{"compound": "corundum-type Mg4Ta2O9", "space_group": "P-3c1", "system": "P-3c1 order with 67% unlike pairs", "method": "GGA-PBEsol", "energy relative to the P-3c1 order with 50% unlike pairs [meV/atom]": 57.81}